DFT results

PBEsol on HSE06 geometries run on wurtzite GaN (space group P6₃mc, hexagonal), Li–As defect pair (Li_{Ga}–As_{N}), charge +1, spin 1/2, about C1 symmetry, nucleus: As with 1 N at 2.01 Å, 1 Li at 2.32 Å and 2 Ga at 2.41 to 2.46 Å, part of the defect and with the most spin (remark: a lower, rearranged state exists) finished: quadrupole coupling eQVzz/h of ⁷⁵As = -216 MHz, net spin on the atom (in its Voronoi cell) = 0.338 electrons
PBEsol on HSE06 geometries run on zinc blende GaAs (space group F4̄3m, cubic), Fe interstitial defect, charge +2, spin 2, about C3v symmetry, nucleus: As with 4 Ga at 2.43 to 2.46 Å, 4.7 Å from the atom with the most spin, mean of 3 alike finished: quadrupole coupling eQVzz/h of ⁷⁵As = 16.3 MHz, net spin on the atom (in its Voronoi cell) = 0.016 electrons
HSE06 run on diamond cubic Si (space group Fd3̄m, cubic), Se–As defect pair (Se_{Si}–As_{Si}), charge 0, spin 1/2, about C3v symmetry, nucleus: As with 3 Si at 2.38 Å, part of the defect, 4.05 Å from the atom with the most spin (remark: probably depends on the cell's size) finished: quadrupole coupling eQVzz/h of ⁷⁵As = -99.8 MHz, field-gradient asymmetry η = 0.00, net spin on the atom (in its Voronoi cell) = 0.007 electrons, net s spin on the atom (in its PAW sphere) = 0.003 electrons, net p spin on the atom (in its PAW sphere) = -0.001 electrons